With HLE16, we obtain for a neutral interstitial H atom (H_i) in CdHg5Te6 in P1 (cell size N_atoms = 24) a calculated gap between filled and empty levels of 0.000 eV.
With HSE06, we obtain for Mg4Zn11FeSe8Te8 in P3m1 a calculated gap between filled and empty levels of 1.598 eV and a largest spin moment on one atom of 3.518 μB.
With HSE06, we obtain for a neutral vacancy on the P sublattice (V_P) (site 4 of 5) in In5GaP5Sb in Pmm2 (cell size N_atoms = 24) a calculated gap between filled and empty levels of 0.000 eV.
Calculations on AgFeI4 in I-4 with PBEsol+SOC (remark: not the ground state; doubtful: the moment doesn't fit the electron count, so bands are partly filled on this k-mesh) yield a calculated gap between filled and empty levels of 0.000 eV.
With HSE06, we obtain for Sb at the S position (Sb_S) (site 2 of 5) in ordered Cd0.125Zn0.875S0.625Se0.375 in P3m1 (sublattice concentration 1/15) a calculated gap between filled and empty levels of 0.000 eV.
With PBEsol, we obtain for Se at the Hg position (Se_Hg) in stannite Cu2HgGeS4 in I-42m (sublattice concentration 1/4) a calculated gap between filled and empty levels of 0.180 eV.
Calculations on P at the S position (P_S) in Cs2NbSBr5 in I4mm (sublattice concentration 1/4) with HSE06 yield a calculated gap between filled and empty levels of 1.060 eV, a net spin moment of the cell of 1 μB and a largest spin moment on one atom of 0.324 μB.
Calculations on S substituting for Te in Cu2CdSnTe4 in I-42m (12.5% S) with HSE06 yield a calculated gap between filled and empty levels of 0.449 eV.
With LDA, we obtain for neutral Te on the Ge site (Te_Ge) (site 2 of 3) in Ge3Sb2Se2Te4 in Cm (cell size N_atoms = 33) a calculated gap between filled and empty levels of 0.000 eV.
With HSE06+D3(BJ), we obtain for a neutral interstitial Cu atom (Cu_i) in elemental iodine in P2/c (cell size N_atoms = 32) (remark: doubtful: the run may have ended in a false, metastable or unconverged electronic or spin state) a calculated gap between filled and empty levels of 0.000 eV.
Calculations on S at the O position (S_O) in BaCuO6I in P312 (16.7% S doping) with DD-r2SCANH yield a calculated gap between filled and empty levels of 2.383 eV, a net spin moment of the cell of 2 μB and a largest spin moment on one atom of 0.999 μB.
Calculations on neutral Ga on the Mn site (Ga_Mn) in Mg2MnGaN4 in Pmn2_1 (cell size N_atoms = 32) with HSE06 yield a calculated gap between filled and empty levels of 0.714 eV, a net spin moment of the cell of 4 μB and a largest spin moment on one atom of 1.865 μB.
Calculations on Cd3Hg2Se4Te in P1 with BEEF-vdW yield a calculated gap between filled and empty levels of 0.000 eV.
Calculations on Cd at the Ga position (Cd_Ga) in In2GaSb3 in P2_1 (sublattice concentration 1/4) with HSE06 yield a calculated gap between filled and empty levels of 0.000 eV.
With LDA, we obtain for a neutral vacancy on the Ga sublattice (V_Ga) (site 2 of 3) in ordered In0.25Ga0.75As in P3m1 (cell size N_atoms = 32) a calculated gap between filled and empty levels of 0.000 eV.
With HSE06, we obtain for Ga at the Te position (Ga_Te) (site 1 of 3) in α-diarsenic tritelluride (sublattice concentration 1/18) a calculated gap between filled and empty levels of 0.000 eV.